Calculated properties

SnO2 (P42/mnm) with Zr on 4.17% of the Sn sites (1.1×10²¹ cm⁻³), periodic array of neutral dopants, at the undoped r2SCAN lattice, no spin-orbit coupling / r2SCAN (remark: not checked against measurements) / host-band free-carrier density normalised to the dopant density 0.00
Si3Ge (P-4m2) doped with tin to 7.5×10²⁰ cm⁻³ (6.25% of the germanium sites), ordered alloy, periodic dopants in charge state q = 0, undoped lattice parameters from r2SCAN, w/o SOC / r2SCAN (remark: not checked against measurements) / host-band free-carrier density normalised to the dopant density 0.00
R3m InGaZnO4 with 25% of the In atoms replaced by La (3.1×10²¹ cm⁻³), Ga/Zn layer-ordered crystal, periodic neutral dopants, pristine r2SCAN cell, no SOC / TASK on r²SCAN geometries (remark: not checked against measurements) / host-band free-carrier density normalised to the dopant density 0.00
Si3Ge:Sn (P-4m2, 4.17% of Si sites, [Sn] = 1.5×10²¹ cm⁻³), ordered alloy, periodic array of neutral dopants, site beside 2 Si and 2 Ge, at the undoped r2SCAN lattice, site symmetry mm2, no spin-orbit coupling / r2SCAN (remark: not checked against measurements; another form is close in energy, and other methods may prefer it) / host-band free-carrier density normalised to the dopant density 0.00
N-doped 3C-SiC (F-43m) with 3.12% of the Si sites substituted (1.5×10²¹ cm⁻³), periodic impurity array (q = 0), undoped r2SCAN latt. params., site sym. 3m, w/o SOC / LAK on r²SCAN geometries (remark: not checked against measurements; one dopant per cell can't show mixed charge states) / host-band free-carrier density normalised to the dopant density 0.00
1.0×10²¹ cm⁻³ Ge-doped SiC (polytype 4H, P63mc, C-site dopant fraction 2.08%), periodic neutral impurity centers of 3m symmetry, pseudo-cubic site with a first shell of 4 Si, pristine r2SCAN lattice vectors, non-SOC calculation / LAK on r²SCAN geometries (remark: not checked against measurements; another form is close in energy, and other methods may prefer it) / host-band free-carrier density normalised to the dopant density 0.00
Ge-doped Si (Fd-3m, 3.9×10²⁰ cm⁻³, 0.781 at.% substitutional Ge), periodically doped with neutral impurities, r2SCAN cell parameters from before doping, excluding SOC / TASK on r²SCAN geometries (remark: not checked against measurements) / host-band free-carrier density normalised to the dopant density 0.00
Ge (Fd-3m) with Si on 0.781% of the Ge sites (3.4×10²⁰ cm⁻³), periodic array of neutral dopants, at the undoped r2SCAN lattice, no spin-orbit coupling, conduction band edge taken at L / r2SCAN (remark: not checked against measurements) / host-band free-carrier density normalised to the dopant density 0.00
ZnO (space group P63mc) doped with 1.2×10²¹ cm⁻³ Ca (2.78% of the Zn sublattice), periodically doped with neutral impurities, r2SCAN cell parameters from before doping, excluding SOC / HSE06 on r²SCAN geometries (remark: not checked against measurements) / host-band free-carrier density normalised to the dopant density 0.00 / computed energy gap of the pure host crystal 2.514 eV / computed energy gap between the highest occupied and lowest unoccupied bands of the doped cell on the k-point mesh 2.600 eV
InGaZnO4 (R3m) with Tl on 25% of the Ga sites (3.1×10²¹ cm⁻³), crystal with Ga and Zn in separate layers, periodic array of neutral dopants, at the undoped r2SCAN lattice, no spin-orbit coupling / r2SCAN (remark: not checked against measurements) / host-band free-carrier density normalised to the dopant density 0.00
1.0×10²¹ cm⁻³ Sn-doped SiC (polytype 4H, P63mc, Si-site dopant fraction 2.08%), neutral dopants periodically arranged on hexagonal sites (4 C neighbors, symmetry 3m), undoped lattice constants from r2SCAN, SOC omitted / LAK on r²SCAN geometries (remark: not checked against measurements; another form is close in energy, and other methods may prefer it) / host-band free-carrier density normalised to the dopant density 0.00
ZnO (space group P63mc) doped with 1.2×10²¹ cm⁻³ Sr (2.78% of the Zn sublattice), periodically doped with neutral impurities, r2SCAN cell parameters from before doping, excluding SOC / LAK on r²SCAN geometries (remark: not checked against measurements) / host-band free-carrier density normalised to the dopant density 0.00
β-Ga2O3 (C2/m) with In on 2.5% of the Ga sites (9.5×10²⁰ cm⁻³), periodic array of neutral dopants, site beside 6 O, at the undoped r2SCAN lattice, no spin-orbit coupling / LAK on r²SCAN geometries (remark: not checked against measurements) / host-band free-carrier density normalised to the dopant density 0.00
Ga-doped 3C-SiC (F-43m) with 3.12% of the C sites substituted (1.5×10²¹ cm⁻³), periodically doped with neutral impurities, r2SCAN cell parameters from before doping, excluding SOC / TASK on r²SCAN geometries (remark: not checked against measurements; one dopant per cell can't show mixed charge states) / host-band free-carrier density normalised to the dopant density 0.00
InGaZnO4 (R3m) with Tl on 6.25% of the In sites (7.7×10²⁰ cm⁻³), crystal with Ga and Zn in separate layers, periodic array of neutral dopants, at the undoped r2SCAN lattice, no spin-orbit coupling / r2SCAN (remark: not checked against measurements) / host-band free-carrier density normalised to the dopant density 0.00
β-Ga2O3 (C2/m) with 4.17% W occupancy of the Ga sublattice (N_W = 1.6×10²¹ cm⁻³), ordered array of neutral impurities, 6 nearest-neighbor O, pure host's r2SCAN lattice, local symmetry Cs, spin-orbit coupling neglected / TASK on r²SCAN geometries (remark: not checked against measurements; one dopant per cell can't show mixed charge states) / host-band free-carrier density normalised to the dopant density 0.00
Ia-3 In2O3 with 9.5×10²⁰ Y atoms/cm³ occupying 3.12% of the In positions, periodic supercell, dopant charge state q = 0, site next to 6 O, undoped r2SCAN cell parameters, site point group 2, SOC not included / TASK on r²SCAN geometries (remark: not checked against measurements; another form is close in energy, and other methods may prefer it) / host-band free-carrier density normalised to the dopant density 0.00
SnO2 (P42/mnm) doped on the Sn site at an atomic ratio Ce/(Ce + Sn) = 2.08% (5.7×10²⁰ cm⁻³), periodically doped with neutral impurities, r2SCAN cell parameters from before doping, excluding SOC / LAK on r²SCAN geometries (remark: not checked against measurements) / host-band free-carrier density normalised to the dopant density 0.00
nitrogen-doped 4H-SiC (P6_3mc) with [N_Si] = 7.6×10²⁰ cm⁻³ (1.56% of that sublattice), periodic supercell, dopant charge state q = 0, k site next to 4 C, undoped r2SCAN cell parameters, site point group Cs, SOC not included / LAK on r²SCAN geometries (remark: not checked against measurements; another form is close in energy, and other methods may prefer it; one dopant per cell can't show mixed charge states) / host-band free-carrier density normalised to the dopant density 0.00
Si3Ge:Sn (P-4m2, 12.5% of Ge sites, [Sn] = 1.5×10²¹ cm⁻³), ordered alloy, periodic dopants in charge state q = 0, undoped lattice parameters from r2SCAN, w/o SOC / r2SCAN (remark: not checked against measurements) / host-band free-carrier density normalised to the dopant density 0.00
N-doped Si (Fd-3m, 9.2×10²⁰ cm⁻³, 1.85 at.% substitutional N), periodic impurity array (q = 0), undoped r2SCAN latt. params., site sym. 3m, w/o SOC / TASK on r²SCAN geometries (remark: not checked against measurements; another form is close in energy, and other methods may prefer it; one dopant per cell can't show mixed charge states) / host-band free-carrier density normalised to the dopant density 0.00
Ia-3 In2O3 with 9.5×10²⁰ La atoms/cm³ occupying 3.12% of the In positions, periodic supercell, dopant charge state q = 0, site next to 6 O, undoped r2SCAN cell parameters, site point group 2, SOC not included / TASK on r²SCAN geometries (remark: not checked against measurements; another form is close in energy, and other methods may prefer it) / host-band free-carrier density normalised to the dopant density 0.00
β-Ga2O3 (C2/m) with 4.17% In occupancy of the Ga sublattice (N_In = 1.6×10²¹ cm⁻³), ordered array of neutral impurities, 6 nearest-neighbor O, pure host's r2SCAN lattice, local symmetry Cs, spin-orbit coupling neglected / HSE06 on r²SCAN geometries (remark: not checked against measurements) / host-band free-carrier density normalised to the dopant density 0.00 / computed energy gap of the pure host crystal 4.149 eV / computed energy gap between the highest occupied and lowest unoccupied bands of the doped cell on the k-point mesh 4.172 eV
Ge-substituted 3C-SiC (F-43m, 0.926% of the C sublattice, dopant concentration 4.5×10²⁰ cm⁻³), periodically doped with neutral impurities, r2SCAN cell parameters from before doping, excluding SOC / r2SCAN (remark: not checked against measurements) / host-band free-carrier density normalised to the dopant density 0.00
N-doped Si (Fd-3m, 3.9×10²⁰ cm⁻³, 0.781 at.% substitutional N), periodic impurity array (q = 0), undoped r2SCAN latt. params., site sym. 3m, w/o SOC / TASK on r²SCAN geometries (remark: not checked against measurements; another form is close in energy, and other methods may prefer it; one dopant per cell can't show mixed charge states) / host-band free-carrier density normalised to the dopant density 0.00
β-Ga2O3 (C2/m) with Ti on 4.17% of the Ga sites (1.6×10²¹ cm⁻³), periodic array of neutral dopants, site beside 6 O, at the undoped r2SCAN lattice, site symmetry m, no spin-orbit coupling / HSE06 on r²SCAN geometries (remark: not checked against measurements; one dopant per cell can't show mixed charge states) / host-band free-carrier density normalised to the dopant density 0.00
monoclinic β-Ga2O3 (C2/m) with 2.5% of the Ga atoms replaced by Al (9.5×10²⁰ cm⁻³), ordered array of neutral impurities, 6 nearest-neighbor O, pure host's r2SCAN lattice, local symmetry Cs, spin-orbit coupling neglected / r2SCAN (remark: not checked against measurements; another form is close in energy, and other methods may prefer it) / host-band free-carrier density normalised to the dopant density 0.00
4H-SiC (P63mc) with Sn on 6.25% of the Si sites (3.0×10²¹ cm⁻³), periodic array of neutral dopants, site beside 4 C (hexagonal), at the undoped r2SCAN lattice, site symmetry 3m, no spin-orbit coupling / TASK on r²SCAN geometries (remark: not checked against measurements; another form is close in energy, and other methods may prefer it) / host-band free-carrier density normalised to the dopant density 0.00
R3m InGaZnO4 with 11.1% of the Ga atoms replaced by Tl (1.4×10²¹ cm⁻³), Ga/Zn layer-ordered crystal, periodic neutral dopants, pristine r2SCAN cell, no SOC / r2SCAN (remark: not checked against measurements) / host-band free-carrier density normalised to the dopant density 0.00
3C-SiC (F-43m) with Sn on 6.25% of the C sites (3.0×10²¹ cm⁻³), periodic array of neutral dopants, at the undoped r2SCAN lattice, no spin-orbit coupling / LAK on r²SCAN geometries (remark: not checked against measurements) / host-band free-carrier density normalised to the dopant density 0.00
β-Ga2O3 (C2/m) with Al on 4.17% of the Ga sites (1.6×10²¹ cm⁻³), periodic array of neutral dopants, site beside 6 O, at the undoped r2SCAN lattice, site symmetry m, no spin-orbit coupling / LAK on r²SCAN geometries (remark: not checked against measurements; another form is close in energy, and other methods may prefer it) / host-band free-carrier density normalised to the dopant density 0.00
Ge (Fd-3m) with Sn on 1.85% of the Ge sites (8.1×10²⁰ cm⁻³), periodic array of neutral dopants, at the undoped r2SCAN lattice, no spin-orbit coupling, conduction band edge taken at L / r2SCAN (remark: not checked against measurements) / host-band free-carrier density normalised to the dopant density 0.00